Calculated properties

* α-quartz SiO2 (P3221), As on Si's site next to interstitial F, charge +1, spin 1/2, about C1 symmetry, nucleus: Si with 4 O at 1.59 to 1.65 Å, 2.88 Å from the atom with the most spin: DD-PBE0 on HSE06 geometries net spin on the atom (in its Voronoi cell) 0.000 electrons
* gas-phase dissociation GaMe2(SH) → GaMe(SH) + CH3: r2SCAN-D4//ωB97X-D3(BJ) (remark: not checked against measurements) bond dissociation energy at 0 K 2.93 eV
* dissociative electron capture by In(O2CH) to form In + O2CH⁻ in the gas phase: ωB97M-V//ωB97X-D3(BJ) (remark: not checked against measurements) thermochemical threshold energy at 0 K 1.01 eV
* cubic zinc telluride (F-43m, #216), non-dissociated 60° dislocation, Burgers vector 1/2⟨110⟩, line along ⟨110⟩, glide plane (111), core structure: glide set, with a 5/7 ring and a single period, dipole array with cores 21 Å apart: r²SCAN (remark: not checked against measurements; the cell has little or no gap, so it may not be converged) smallest bond angle (at the Zn core) 92 degrees, largest bond angle (at the Zn core) 148 degrees
* fivefold site of GaF3(01-12), ligand transfer F* + AlCl(CH3)2 → CH3* + AlFCl(CH3), which hands CH3 to a top Ga atom (originally bonded to 5 F), 2.01 nm² slab cell: rev-vdW-DF2//r2SCAN+rVV10 (remark: not checked against measurements) adsorption energy before reaction (negative if bound) -2.00 eV, reaction energy (from the separated reactants to the separated products) -0.55 eV, reaction energy (from the separated reactants to the adsorbed products, before desorption) -2.50 eV, desorption energy of the gaseous product 1.95 eV
* clean amorphous InGaZnO4 surface, surface O atom (bonded to Ga, and to Si of the adsorbate; 0.3 Å above the adsorbate-free surface's top heavy atom) beside reacted SiH(NMe2)3 (split into C6H18N3Si (on O and Zn) and H (on Ga)), adsorbed at an areal density of 0.86/nm²: HSE06 ΔSCF on r2SCAN+rVV10 geometries (remark: its lab check passed, but had no case like this; one small patch, and a learned potential made the glass; other products may be lower) core-level O 1s binding energy (from the vacuum level of the adsorbate-free surface, calibrated to one measured line) 536.90 eV, core-level O 1s binding-energy shift (relative to the substrate's own line) 0.85 eV
* diamond cubic elemental silicon, Ge_Si-V_Si, charge 0, atom: Si with 3 Si at 2.35 to 2.42 Å and 1 Ge at 2.52 Å, 2.5 Å from the defect: PBEsol ΔSCF on r2SCAN geometries (remark: such values missed their lab check; the ground state's spin is unsure; one k-point can split like atoms by about 0.3 eV; the frozen core may make Si's shifts 10 to 20% too large) core-level Si 2p binding-energy shift (relative to the perfect crystal) 0.06 eV
* WS2 (2H polytype, P63/mmc) containing 3.7×10²⁰ Nb atoms per cm³ on 2% of its W lattice sites, bulk layered material, ordered neutral dopants, lattice constants fixed at pristine r2SCAN+rVV10 values, SOC neglected: TASK on r2SCAN+rVV10 geometries (remark: not checked against measurements) Fermi level below the valence band edge 0.258 eV, Fermi level below the conduction band edge 1.599 eV
* the gas-phase dissociative electron attachment e⁻ + TaF5(AsH3) → TaF5⁻ + AsH3: PBE0-D3(BJ)//ωB97X-D3(BJ) (remark: not checked against measurements) thermochemical threshold energy at 0 K -0.66 eV
* Ce-doped tetragonal HfO2 (P42/nmc) with 6.25% of the cation sites substituted, epitaxially strained to the (111) plane of the polar phase at -3% biaxial strain, in its own lowest-energy orientation, single Hf30Ce2O64 SQS: r2SCAN+rVV10 (remark: the tetragonal cell is distorted, and is tetragonal only on average) density 10.056 g/cm³, effective polar phonon frequency 309 cm-1
* glassy Si4O5N2, one HF molecule, saddle-point configuration at one model cell's migration bottleneck, inside a ring containing 8 Si, 3 N and 5 O, centre 1.91 Å from the nearest atom of the guest-free glass, minimum guest–host distance 1.80 Å (H–O): r2SCAN+rVV10 (remark: a learned potential made the glass; for the intact gas, which may also react with the glass) harmonic wavenumber of the guest with the glass held still (highest mode) 3570 cm-1, harmonic wavenumber of the guest with the glass held still (2nd highest mode) 770 cm-1, harmonic wavenumber of the guest with the glass held still (3rd highest mode) 530 cm-1, harmonic wavenumber of the guest with the glass held still (4th highest mode) 330 cm-1, harmonic wavenumber of the guest with the glass held still (5th highest mode) 170 cm-1
* gas-phase dissociation Ni(EtCp)H → Ni(EtCp) + H: PBE0-D3(BJ)//ωB97X-D3(BJ) (remark: not checked against measurements) bond dissociation energy at 0 K 2.88 eV
* gas-phase dissociation RhCp(CO)(N2)⁻ (in loosely held pieces) → Rh(CO)(N2)⁻ + Cp: ωB97M-V//ωB97X-D3(BJ) (remark: not checked against measurements; far from the other functionals) dissociation energy at 0 K 2.51 eV
* SiF2CH3(a) → CH3(a) + SiF2(a) at the Si-terminated MoSi2(112) surface, tetragonal polymorph: optB88-vdW//rev-vdW-DF2 (remark: not checked against measurements) reaction energy (each species adsorbed separately) -0.01 eV
* H2O2 adsorbed at the fluorinated (10-10) face of wurtzite ZnO, 11.9 F per square nanometre, molecular adsorption, coverage 0.75 nm⁻²: r2SCAN+rVV10 (remark: the surface is metastable, as it has a lower form) net Bader charge on the adsorbate 0.01 e, vacuum level shift on adsorption -0.13 eV
* wurtzite AlN with 16.7% In on the cation sublattice, (0001) film, -2% biaxial strain, one Al40In8N48 SQS: LDA (remark: the same calculation in r2SCAN+rVV10 missed its lab check) electromechanical coupling kt² 3.5 %